First-principles data

aqueous [Cu(C2H3N)(H2O)4]²⁺, square pyramidal, doublet, ligand bound by 1 N; ligand, in any protonation state: acetonitrile / ωB97M-V/SMD//B3LYP-D4 with 12 explicit outer waters / total intrinsic atomic orbital (IAO) charge on the outer waters 0.52 e
an O vacancy in amorphous In-Zn oxide (In:Zn = 2:1), 168-atom sample no. 4, Fermi level at the conduction band minimum, against ½O2 / DD-PBE0 (remark: a learned potential made the glass; not checked against measurements) / formation energy of the most stable site plus percolation barrier for migration, charge +2 2.96 eV
the reaction AlH(CH3)2I* → AlH(CH3)2* + I* on Al-terminated Al3Ti(110) / rev-vdW-DF2 (remark: this method missed its lab check; a bond is so stretched that an adsorbate may be little more than its pieces; the path may not begin at the reactant's pose) / E_TS − E_IS, with the adsorbed reactant as initial state 0.15 eV
α-Al₂O₃ (space group R3̄c, rhombohedral), vacancy–Si complex (v_Al–Si_Al), defect charge -2, C3 point symmetry / RPBE at r2SCAN's lattice / average distance between the defect Si atom and 3 neighboring O atoms 1.776 Å